First-principles data

- CoSrNa$_{2}$O$_{4}$(100) (I$\bar{4}$, no. 82), 8.5 Å film: HISS max. atomic spin moment m$_{s}$ 2.333 μB
- Cu$_{2}$CsCl$_{2}$I(100) (P2$_{1}$/m, no. 11), 21.2 Å film: HSE12s computed band gap 3.79 eV
- AuAsTe(010) (Cm, no. 8), 6.0 Å film: HSE03+SOC (remark: doubtful: it includes the strain energy of another functional's geometry) surface energy 0.31 J/m^2
- ordered Sr$_{0.25}$Ca$_{0.75}$Au (P4/mmm, no. 123), neutral missing Ca atom (VCa) (site 1 of 3), 32-atom cell: DFT-PBEsol electronic DOS in a window of about ±0.4 eV centered on the Fermi energy 0.596 states/eV per atom
- ordered Ge$_{1.5}$Si$_{15.5}$Ga (Fmm2, no. 42), far pair: GFN1-xTB (tight binding) pair binding energy (negative = bound) -0.094 eV
- In$_{7}$Zn (Fm$\bar{3}$m, no. 225), Mg substituting for Zn (MgZn), 1 in 4: DFT-HSE06 (remark: doubtful) electronic DOS in a window of about ±0.4 eV centered on the Fermi energy 0.489 states/eV per atom
- CdCa$_{2}$AsSb(100) (Cmc2$_{1}$, no. 36), 8.8 Å film: BLYP ionisation energy 3.45 eV
- CaMn3V4O12 (Im-3), Se substituting for O, 1 in 24: DFT-r2SCAN electronic DOS in a window of about ±0.4 eV centered on the Fermi energy 0.285 states/eV per atom, spin polarization ratio near the Fermi energy 99.94 %, net spin magnetic moment per cell 38 μB, max. atomic spin moment m$_{s}$ 4.183 μB
- InAg (P6/mmm, no. 191): PET-OMat-S (machine-learned potential) E$_{f}$ -0.01 eV/atom
- CdZn$_{4}$Sc$_{6}$Si (Cmmm, no. 65): r²SCAN+D3(BJ) E$_{f}$ -0.47 eV/atom
- ordered In$_{0.2}$Ga$_{0.8}$As$_{0.2}$Sb$_{0.8}$(11$\bar{2}$0) (R3m, no. 160), 8.6 Å film: BEEF-vdW EA 4.17 eV
- HfCdF$_{6}$(001) (Fm$\bar{3}$m, no. 225), 4.2 Å film: optPBE-vdW (remark: doubtful: it includes the strain energy of another functional's geometry) surface energy 0.40 J/m^2
- Ga3Al2N2P3 (I-4m2), (100) surface, 3.6 Å film: r²SCAN+D3(BJ) (remark: doubtful: the cells may differ in a second way, such as a distortion that only some of them made, so their differences needn't come from the stated change) surface energy 0.86 J/m^2
- SrAg3Ga9 (P-1), neutral Ga vacancy (5-fold site), 26-atom cell: DFT-PBEsol (remark: doubtful: the result may have an error that comes from the set-up or the analysis) mean outward relaxation of the nearest neighbours around the defect -0.050 angstrom
- Ta$_{2}$Se$_{3}$(010) (P2$_{1}$/m, no. 11), 8.4 Å film: HSE12 (remark: doubtful: it includes the strain energy of another functional's geometry) surface energy 0.88 J/m^2
- MgCd2Cl6, neutral Cl vacancy (next to 1 Cd and 2 Mg) in a sheet, 27-atom cell: PBEsol+D3 computed max. energy gap near E$_{F}$ 2.945 eV, computed highest occupied to lowest unoccupied eigenvalue gap 0.000 eV